First-principles data

bond-switching model of amorphous SiO2 at normal density, reaction Si-O + HBr → Si-Br + H-O of one molecule with one Si-O bond, product of attack on a representative 1.6 Å Si–O bond, attacked Si initially coordinated by 4 O, leaving O by 2 Si at 155° to that bond by r²SCAN+rVV10 (remark: the glass is a bond-switching model; the attacked bond doesn't fully break) → r(Si_attacked–O_leaving) 1.79 Å, interatomic distance from the attacked Si center to the Br of the reacting molecule 2.44 Å, r(Br_mol···H_transferred) 3.82 Å, O(leaving)–H(transferred) distance 0.98 Å